We ran r²SCAN-D4/SMD//B3LYP-D4 on the aqueous cleavage of the Si-N bond of Si(NH2)3-N(CH3)SiH3 (a cluster model of SiCN) by OH⁻ (3 further explicit waters, etchant at 1 mol/L, an alternative to the lowest path found, associative path) (remark: this method missed its lab check; ωB97M-V's Si-N barriers are far below those from measured etch rates) and found that its ΔG‡(25 °C, largest rise from reactants or any earlier minimum) is 61.3 kJ mol⁻¹.